Computed values

| Crystal | Symmetry | Case | Functional | Volume [Å³ per atom] |
|---|---|---|---|---|
| Br3In2Na | Immm | Immm-type ordering | hybrid DFT (HSE06) | 34.0 |